First-principles data

With HSE, we obtain for HfTaNi4Si4 (Cmmm) (P = 5 GPa) (remark: without LO-TO splitting) a highest phonon wavenumber at q = 0 (without LO–TO splitting) of 558 cm^-1.

With PET-OMat-S (machine-learned potential), we obtain for BaSrSn (P4/nmm) (remark: without LO-TO splitting) a highest phonon wavenumber at q = 0 (without LO–TO splitting) of 129 cm^-1.

With PET-OMAD-S (machine-learned potential), we obtain for B2PBi (R3m) (remark: without LO-TO splitting) a highest phonon wavenumber at q = 0 (without LO–TO splitting) of 759 cm^-1.

With r²SCAN, we obtain for YScO2S (P4mm) (remark: without LO-TO splitting) a highest phonon wavenumber at q = 0 (without LO–TO splitting) of 572 cm^-1.

Calculations on CaCu2S2 (P-3m1) with r²SCAN (remark: without LO-TO splitting) yield a highest phonon wavenumber at q = 0 (without LO–TO splitting) of 308 cm^-1.

With PET-OMAD-S+D3(BJ) (machine-learned potential), we obtain for W2MoS5Se (Cm) (remark: without LO-TO splitting) a highest phonon wavenumber at q = 0 (without LO–TO splitting) of 438 cm^-1.

With EAM (force field), we obtain for WPd2 (Immm) ((001)-plane biaxial strain: +3%) (remark: without LO-TO splitting) a highest phonon wavenumber at q = 0 (without LO–TO splitting) of 176 cm^-1.

With DFT-LDA, we obtain for Na2BiIO6 (Fm-3m) (remark: without LO-TO splitting) a highest phonon wavenumber at q = 0 (without LO–TO splitting) of 661 cm^-1.

Calculations on Pb3SnTi2O9 (P4mm) with GGA-PBEsol (remark: doubtful: it relaxed to a cell whose proportions differ from the given one's by over 8%; without LO-TO splitting) yield a highest phonon wavenumber at q = 0 (without LO–TO splitting) of 804 cm^-1.

With r²SCAN, we obtain for NiAgSn8 (C222) (remark: without LO-TO splitting) a highest phonon wavenumber at q = 0 (without LO–TO splitting) of 170 cm^-1.

Calculations on ZrW (Fd-3m) with r²SCAN (remark: without LO-TO splitting) yield a highest phonon wavenumber at q = 0 (without LO–TO splitting) of 203 cm^-1.

With r²SCAN, we obtain for FeB-type HfSi ((100)-plane biaxial strain: +1.5%, cell clamped out of plane) (remark: without LO-TO splitting) a highest phonon wavenumber at q = 0 (without LO–TO splitting) of 384 cm^-1.

Calculations on GaB4As3PSb (P1) (uniaxial ε_[100] = -2.4%, ε⊥ = 0) with r²SCAN (remark: without LO-TO splitting) yield a highest phonon wavenumber at q = 0 (without LO–TO splitting) of 714 cm^-1.

Calculations on CuAlBr4 (I-4) with r²SCAN (remark: without LO-TO splitting) yield a highest phonon wavenumber at q = 0 (without LO–TO splitting) of 384 cm^-1.

With HSE, we obtain for Ti2Pt2NiCuAl2 (P-4m2) (remark: without LO-TO splitting) a highest phonon wavenumber at q = 0 (without LO–TO splitting) of 345 cm^-1.

With HSE, we obtain for Ba2MnH7 (Cm) (on the lattice of Ba2ReH7) (remark: without LO-TO splitting) a highest phonon wavenumber at q = 0 (without LO–TO splitting) of 1794 cm^-1.